| compound | symmetry | system | method | remark | result |
|---|---|---|---|---|---|
| electron-induced heterolytic cleavage of gas-phase WS into the W cation and the S anion | - | - | PBE0-D3(BJ)//ωB97X-D3(BJ) | not checked against measurements; a ground state's spin is unsure | thermodynamic energy threshold E_thr at 0 K 10.47 eV |
| Al3Sc | Pm-3m | H trapped at a vacancy of Sc, H next to 4 Al and 1 Sc | r2SCAN meta-GGA | - | Bader charge on H -1.11 e; H Bader volume 9.1 Å^3 |
| O at the Σ11 (113)[1-10] symmetric tilt grain boundary in fcc Cu | - | interstitial, 4.72 solute atoms per nm² | r2SCAN meta-GGA | - | shortest O–Cu interatomic distance 1.97 Å; Q_Bader of solute O -1.13 e; solute-induced expansion normal to the boundary (relative to the clean boundary) 0.24 Å |
| pristine surface of amorphous InGaZnO4 | - | surface O atom (bonded to Ga, Zn and In, and to Sn of the adsorbate; 1.7 Å below the adsorbate-free surface's top heavy atom) beside intact adsorbed Sn(NMe2)4, adsorbate coverage of 0.86 per nm² | r2SCAN+rVV10 | one small patch, and a learned potential made the glass | interatomic distance between bonded O and Ga atoms 1.96 Å; interatomic distance between bonded O and Zn atoms 1.99 Å; interatomic distance between bonded O and In atoms 2.27 Å; distance from surface O to the bonded Sn atom of the adsorbate 2.28 Å |
| pristine Au(111) | - | ordered monolayer of the thiol C11H24S (R-SH → RS* + ½ H2, R = undecyl), areal density 3.92 nm⁻², 2-molecule supercell | rev-vdW-DF2 | this kind of calculation missed its lab check; without the metal adatoms that real thiolates bind; such changes were mostly too negative; without the herringbone reconstruction | coating-induced work function change -1.42 eV |
| (010) YF3 | - | reaction Y* + F* + SiI4(g) → YI* + SiFI3(g) at a top Y atom (originally bonded to 8 F), cell area 1.66 nm² | ωB97M-V//r2SCAN+rVV10 | not checked against measurements | energy of reaction for ligand uptake -0.46 eV |
| SiO2 on (001) silicon | - | Si atom (bonded to 3 O at 1.61 to 1.62 Å and 1 Si at 2.32 Å; 1.4 Å from the defect's centre; 5.1 Å into the amorphous SiO2 from the interface) at an O vacancy (charge 0; 5.3 Å into the amorphous SiO2 from the interface) in a stack | PBEsol ΔSCF on HSE06 geometries | atoms' shifts narrowly missed their lab check; one small model of the interface; the frozen core made Si's shifts 12% too large in test molecules; includes this model's interface dipole | Si 2p binding energy shift with respect to the average in the interior of defect-free silicon 3.06 eV; initial-state component of the Si 2p binding-energy shift, referenced to the average peak position inside the pristine silicon 1.06 eV; final-state contribution to the Si 2p core-level shift relative to the mean line inside defect-free Si 2.00 eV |
| amorphous multicomponent oxide with In, Ga and Zn cations in a mole ratio of 1:2:1 | - | O atom (neighbours Ga at 1.83 Å (which has 3 O), Zn at 1.99 Å (4 O), In at 2.12 Å (5 O); 2.9 Å from the defect) at an O vacancy holding one H (charge 0; as H on metal; the missing O was bonded to 1 In, 2 Ga and 1 Zn; nearest metals Ga at 1.7 Å, In at 1.8 Å, Ga at 2.1 Å, Zn at 2.6 Å and Zn at 3.6 Å) | LAK on r2SCAN geometries | a learned potential made the glass; this form is never the stable one in HSE06 | integrated s spin density within the atom's PAW sphere 0.004 electrons; p-projected spin density integrated over the atomic PAW sphere 0.057 electrons |